{"compound": "Ti-for-W substitution in a freestanding 2H-phase WSe2 monolayer", "method": "r2SCAN+rVV10", "remark": "not checked against measurements", "formation enthalpy of the neutral defect with respect to hcp Ti and bcc W [eV]": -0.89}
{"compound": "Zn-for-Mo substitution in a freestanding 2H-phase MoS2 monolayer", "method": "rev-vdW-DF2", "remark": "not checked against measurements", "formation enthalpy of the neutral defect with respect to hcp Zn and bcc Mo [eV]": 5.44}
{"compound": "Ga-for-W substitution in a freestanding 2H-phase WS2 monolayer", "method": "r2SCAN+rVV10", "remark": "not checked against measurements", "formation energy when neutral (from solid Ga and bcc W) [eV]": 4.61}